Calculated properties

formula	space group	case	method	remark	distance between the Ru-Ru neighbours that the load stretches most (at 12.5% tensile strain) [Å]	distance between the Ru-Ru neighbours that the load stretches most (at 15% tensile strain) [Å]	distance between the Ru-Ru neighbours that the load stretches most (at 17.5% tensile strain) [Å]
ruthenium metal	P6_3/mmc	ordered alloy with Ga substituting for 1 of 16 Ru atoms, neutral Ru15Ga cell of symmetry P-6m2, in tension along [0001], other stresses relaxed	DFT-r2SCAN	run without spin, though a magnetic state lies lower at the highest stress	3.006	3.098	3.188